First-principles data

dicobalt hexacarbonyl tert-butylacetylene adsorbed on α-cristobalite SiO2(101) with 4.9 F per nm² (associative (non-dissociative) adsorption at 0.61 nm⁻²) was studied in r²SCAN+rVV10, where its net charge of the adsorbed species by Bader partitioning equals 0.02 e and its ΔE_vac on adsorption equals 0.02 eV.

Within ωB97M(2) with measured sublimation enthalpies, the reaction IrCp(CO)2(g) + 11/4 O3(g) → Ir(s) + 3/4 CpH(g) + 5/4 CO2(g) + 2 CO(g) + 11/4 O2(g) + 1/4 H2O(g) (remark: the same calculation in ωB97M-V missed its lab check) is found to have an enthalpy of reaction at 298 K of -9.50 eV.

gaseous Se(OiPr)2⁺ (doublet, cation of: diisopropoxoselenium) was studied in ωB97X-D3(BJ), where its min. Se-O distance (centre to ligand) equals 1.685 angstrom, its longest center-to-ligand Se–O distance equals 1.706 angstrom and its O–Se–O valence angle equals 101 deg.

the reaction Ru(cymene)(chd)* + O* → Ru(cyclo[C(CH(CH3)2)CHCHC(CH2)CHCH])(chd)* + OH* on Ru(0001) precovered with 5.0 O per nm² (1.59 nm² cell, chd: 1,3-cyclohexadiene, cymene: p-cymene) was studied in rev-vdW-DF2 (remark: this method missed its lab check on clean surfaces' barriers), where its reaction barrier referenced to the separately adsorbed reactants equals 1.32 eV.

Within transition-state theory on r²SCAN+rVV10, one Ir adatom at the A step of Au(111), the step with a square microfacet (remark: this method missed its lab check on barriers; the adatom is metastable, as it's lower once it enters or rearranges the surface; the prefactor is assumed, and may be tenfold off; only a scale, as the barrier is under 3 kT) is found to have a per-path rate constant for interlayer exchange down the step at 25 °C of 2.4e+12 s⁻¹, a per-path rate constant for interlayer exchange down the step at 100 °C of 2.5e+12 s⁻¹, a per-path rate constant for interlayer exchange down the step at 250 °C of 2.6e+12 s⁻¹ and a per-path rate constant for interlayer exchange down the step at 400 °C of 2.7e+12 s⁻¹.

An In atom (bonded to 5 O; 2.78 Å from the defect) at interstitial H (charge -1; as H on metal; nearest metals Ga at 1.7 Å, In at 2.2 Å, In at 2.8 Å, Ga at 2.9 Å and Ga at 3.1 Å) in amorphous In-Ga oxide (In:Ga = 2:1) was studied in LAK on r²SCAN geometries (remark: such values missed their lab check, which had only other elements; a learned potential made the glass; the structure isn't a minimum in HSE06; usually not the lowest form at this charge; the sign means little, as η is near 1), where its C_Q(¹¹⁵In) equals 230 MHz.

In4 adsorbed on clean wurtzite ZnO(101̄0) (most favorable adsorption geometry found, cluster unreacted with the surface) was studied in GGA-PBEsol (remark: the same calculation in r2SCAN+rVV10 missed its lab check), where its average adatom–adatom binding energy per atom of the cluster, isolated-adatom reference (positive = attractive) equals -0.09 eV, its energy released per atom on forming the adsorbed cluster from free gas-phase atoms (positive if exothermic) equals 2.37 eV and its energy required to break up into separate 2- and 2-atom clusters on the surface equals 0.66 eV.

Within HSE, a F-for-O substitution neighboring a La-for-Zr substitution in monoclinic ZrO₂ (charge +1, spin 1/2, on the O site with 3 Zr at a mean 2.09 Å, about C1 symmetry, nucleus: O with 1 O at 2.10 Å and 4 Zr at 2.22 to 2.47 Å, 2.1 Å from the atom with the most spin) (remark: a lower, rearranged state exists) is found to have an isotropic ¹⁷O hyperfine constant A_iso of -72.1 MHz, an electron–nuclear dipolar coupling constant T for ¹⁷O (A∥ = A_iso + 2T) of -74.3 MHz, an oxygen-17 quadrupole coupling constant (QCC) of -7.29 MHz, an electric field gradient asymmetry parameter of 0.03, a spin density integrated over the atom's Voronoi cell of 0.460 electrons and a net s-electron spin within the atom's projector augmented-wave sphere of 0.012 electrons.

Au on Ce's site in ceria (CeO2) [Fm-3m] was studied in r²SCAN, where its shortest Au–O bond length, q = -1 equals 1.97 angstrom, its off-center displacement of Au (charge state -1) equals 1.13 angstrom, its shortest Au–O bond length, q = -2 equals 2.01 angstrom and its off-center displacement of Au (charge state -2) equals 1.11 angstrom.

The reaction Br(g) → Br(surface) on initially bare Al(100), after adsorbing 12.6 Br per nm² (1.27 nm² cell) was studied in RPBE//r²SCAN+rVV10 (remark: r2SCAN+rVV10 missed its lab check; a rebuilt layer, which a real surface needn't reach), where its coverage-averaged reaction energy, 0 → this coverage equals -2.52 eV.

Within HSE06-D3(BJ)//r²SCAN+rVV10 with a ωB97M-V cluster correction, the etch step F2(g) → F (on the site's own Si and its neighbour Si) + F (on the site's own Si), with the surface's Si-Si parted (the first reaction of F2 near the Si-Si back bond of (*Si)(*SiF)SiF2; once the site has reacted with 1 F2) on Si(110), with one F on each top Si atom (1.25 nm² cell) (remark: not checked against measurements) is found to have an energy change on adsorption of the intact reactant (negative if bound) of -0.10 eV and a reaction energy ΔE_r (product relative to isolated reactants) of -7.34 eV.

Within LDA, La-doped zinc-blende ZnO (8.33% of cation sites) with 4.17% compensating cation vacancies (fully relaxed, single Zn₄₂La₄O₄₈ SQS) (remark: not checked against measurements) is found to have a ΔE relative to wurtzite of 3.4 meV per formula unit.